## TaPdGe (P4/nmm)
r2SCAN meta-GGA results
electronic density of states near the Fermi level (within about 0.2 eV): 0.619 states/eV per atom

## InGaNAs (R3m, #160), (11-20) in-plane biaxial strain of -1%
DFT-LDA results
electronic density of states near the Fermi level (within about 0.2 eV): 0.303 states/eV per atom
average in-plane stress (tensile positive): -1.033 GPa

## Pb₃HfTi₂O₉ (Cmmm, #65), at p = 2 GPa
BLYP results
volume per atom: 13.5 Å^3/atom

## FePb₂SbO₆ (P4/mmm, #123), at p = 4 GPa
HSE06 hybrid DFT results
net magnetization: 0.50 μB/atom